| Compound | Symmetry | System | Method | Transition level above valence band (-1/-2) [eV] | Transition level below conduction band (-1/-2) [eV] |
|---|---|---|---|---|---|
| tribarium diarsenate | R-3m, no. 166 | interstitial O (O_i) | DD-RSH-CAM | 4.62 | 3.69 |